First-principles data

Crystal; Symmetry; Method; Result
MoPt2S6 (molybdenum platinum sulfide); C2/m; PBEsol+DMFT; "largest paramagnetic-state d-shell local moment at long times 1.476 μ_B; max. instantaneous d moment 2.182 μ_B"
ordered Hf0.5Ti0.5Fe5; C2/m; PBEsol+DMFT; "largest paramagnetic-state d-shell local moment at long times 2.008 μ_B; max. instantaneous d moment 2.459 μ_B"
ordered Hf0.5Ti0.5C; Pmmn; PBEsol+DMFT; "largest paramagnetic-state d-shell local moment at long times 0.044 μ_B; max. instantaneous d moment 1.475 μ_B; mass enhancement m*/m 1.022"
Ni2AuIn; P4/mmm; PBEsol+DMFT; "largest paramagnetic-state d-shell local moment at long times 0.089 μ_B; max. instantaneous d moment 0.977 μ_B; mass enhancement m*/m 1.482"